DFT results

We ran PBEsol on AlTa in Cmmm, #65 and found that its enthalpy of formation is -0.2 eV atom⁻¹. In the lab, AlTa (phase not stated) shows a formation enthalpy of -19.2 kcal/mol (298 K). When AgGaHg₂Y₄ in R3̄m, #166 is calculated with r2SCAN+SOC (remark: doubtful: it includes the strain energy of another functional's geometry), the enthalpy of formation is -0.6 eV atom⁻¹. When Zn3S2Se in P3m1 is calculated with MACE-MPA-0 (machine-learned potential), the enthalpy of formation is -0.8 eV atom⁻¹. We ran PET-OMat-S (machine-learned potential) on ordered ZnSe₀.₅Te₀.₅ in C2/m, #12 (remark: doubtful: it includes the strain energy of another functional's geometry) and found that its enthalpy of formation is -0.3 eV atom⁻¹.